Calculated properties

compound; space group; functional; net magnetic moment μ [μB per atom]
Tl2ZnPu3O12; P-1, triclinic; r²SCAN+U; 0.11
Ca2MnCl6; Pnnm, orthorhombic; r²SCAN+U+rVV10; 0.56
Ni7Si; Fm-3m, cubic; r2SCAN; 0.46
Ba6CuAg3; P21/m, monoclinic; r2SCAN; 0.06